Within r2SCAN+rVV10, Y2Ag2S2TeSe (space group P1) (remark: doubtful: it includes the strain energy of another functional's geometry) is found to have an E_form of -1.42 eV per atom.
Within PET-OMat-S (machine-learned potential), Sc2Ir3Zn (space group P-3m1) is found to have an E_form of -0.75 eV per atom.
YScZnIn (space group F-43m) was studied in MS1 (remark: doubtful: it includes the strain energy of another functional's geometry), where its E_form equals -0.47 eV per atom.
Li5Cu (space group Amm2) was studied in DFT-LDA (remark: doubtful: it includes the strain energy of another functional's geometry), where its E_form equals 0.04 eV per atom.
Within r²SCAN, ZnSnPAs (space group I212121) is found to have an E_form of -0.26 eV per atom.
A nanosheet of NbTe2 (space group P-6m2) (1-layer slab) was studied in HSE06+D3(BJ) (remark: doubtful: it includes the strain energy of another functional's geometry), where its E_form equals -0.29 eV per atom.
VMnCoSi (space group F-43m) was studied in optPBE-vdW (remark: doubtful: it includes the strain energy of another functional's geometry), where its E_form equals -0.42 eV per atom.
Within r2SCAN+SOC, Ca2AgCu3P4 (space group P-4m2) (remark: doubtful: it includes the strain energy of another functional's geometry) is found to have an E_form of -0.55 eV per atom.
chalcopyrite CuGaTe2 was studied in r²SCAN, where its E_form equals -0.35 eV per atom. As measured, it has a formation enthalpy of -168.2 kJ/mol.
Within r²SCAN, ZnGaBi (space group F-43m) is found to have an E_form of 0.13 eV per atom.
Within GGA-PBEsol, AgAuS2 (space group C2/m) is found to have an E_form of -0.08 eV per atom.
CoSi (space group P21/c) was studied in HSE (remark: doubtful: it includes the strain energy of another functional's geometry), where its E_form equals -0.35 eV per atom. In experiments on CoSi (P213), the formation enthalpy is -100 kJ/mol (298 K).
Within PET-OMAD-S (machine-learned potential), KAuC2 (space group P4/mmm) is found to have an E_form of 0.25 eV per atom.
Within SevenNet-l3i5 (machine-learned potential), NaAuPbSe2 (space group P2/c) is found to have an E_form of -0.60 eV per atom.
RhNiZn2 (space group Fm-3m) was studied in GGA-PBEsol, where its E_form equals -0.34 eV per atom.
Mg3Gd (space group Fm-3m) was studied in r²SCAN (remark: not the ground state), where its E_form equals -0.08 eV per atom.